Simulation summary

DFT-PBEsol run on Ni4In3Sn2Sb in P3m1, -3.6% biaxial strain in the (0001) plane, other dimensions held finished: near-Fermi-level density of states (DOS, window half-width ≈ 0.2 eV) = 0.345 states/eV per atom, strain energy per atom = 39.06 meV per atom, average in-plane stress (σxx + σyy)/2 (tensile > 0) = -10.36 GPa